Computed values

When a free-standing (101) film of 7 cation layers cut from monoclinic (P21/c) ZrO2 (bare) is calculated with r²SCAN+rVV10 (remark: not checked against measurements), the surface stress along the cell's 5.23 Å edge (positive if tensile) is 1.73 N/m, the surface stress perpendicular to the cell's 5.23 Å edge (positive if tensile) is -0.02 N/m and the magnitude of the shear surface stress along the cell's 5.23 Å edge is 1.19 N/m.